DFT results

Q: What does r2SCAN+rVV10//rev-vdW-DF2 give for the reaction Rh(MeCp)(chd)(g) + 6 (CH3)2NNH2(g) → Rh(s) + C6H6(g) + 6 CH3NCH2(g) + 6 HCN(g) + 21/2 H2(g) (chd: 1,3-cyclohexadiene) (remark: this method missed its lab check, putting depositions too far uphill)?
A: The electronic energy change of the reaction, ΔE is 12.54 eV, the reaction Gibbs energy at 200 °C with all gaseous species at partial pressures of 1 bar is -1.92 eV, the reaction Gibbs energy at 300 °C with all gaseous species at partial pressures of 1 bar is -4.30 eV and the reaction Gibbs energy at 400 °C with all gaseous species at partial pressures of 1 bar is -6.72 eV.

Q: What does optB88-vdW//rev-vdW-DF2 give for the reaction Ru(CH2CHCH2)2(cod)(g) + 6 HCHO(g) → Ru(s) + 7 C2H2(g) + 6 CO(g) + 10 H2(g) (cod: 1,5-cyclooctadiene) (remark: this method missed its lab check, putting depositions too far uphill)?
A: The electronic energy change of the reaction, ΔE is 18.72 eV, the reaction Gibbs energy at 200 °C with all gaseous species at partial pressures of 1 bar is 4.99 eV, the reaction Gibbs energy at 300 °C with all gaseous species at partial pressures of 1 bar is 2.65 eV and the reaction Gibbs energy at 400 °C with all gaseous species at partial pressures of 1 bar is 0.29 eV.

Q: What does optB88-vdW//rev-vdW-DF2 give for the reaction Mo((CH3)3CN)2(N(CH3)2)2(g) + 12 H2O(g) → Mo(s) + 12 CO(g) + 27 H2(g) + 2 N2(g) (remark: this method missed its lab check, putting depositions too far uphill)?
A: The electronic energy change of the reaction, ΔE is 24.55 eV, the reaction Gibbs energy at 200 °C with all gaseous species at partial pressures of 1 bar is 1.33 eV, the reaction Gibbs energy at 300 °C with all gaseous species at partial pressures of 1 bar is -2.28 eV and the reaction Gibbs energy at 400 °C with all gaseous species at partial pressures of 1 bar is -5.95 eV.

Task: estimate the r2SCAN+rVV10//rev-vdW-DF2 result for the reaction Mo(PF<sub>3</sub>)<sub>6</sub>(g) + 4 SiH<sub>3</sub>Cl(g) → MoSi<sub>2</sub>(s) + 6 PF<sub>3</sub>(g) + 2 SiCl<sub>2</sub>(g) + 6 H<sub>2</sub>(g), per Mo(PF<sub>3</sub>)<sub>6</sub> consumed (remark: this method missed its lab check, putting depositions too far uphill).
Answer: electronic energy change of the reaction, ΔE 5.86 eV, reaction Gibbs energy at 200 °C with all gaseous species at partial pressures of 1 bar -0.93 eV, reaction Gibbs energy at 300 °C with all gaseous species at partial pressures of 1 bar -2.19 eV and reaction Gibbs energy at 400 °C with all gaseous species at partial pressures of 1 bar -3.45 eV